Calculated properties

Mo2N3 (Immm)
functional: a learned potential, which relaxed it where DFT didn't
volume, as a learned potential alone relaxes it: 10.54 Å³ per atom
formation energy, as a learned potential alone relaxes it: -0.140 eV per atom
energy above rivals, as a learned potential alone relaxes it: 263 meV per atom

potassium hexafluoroiodate (R-3)
functional: vdW-DF-cx
volume: 16.9 Å³ per atom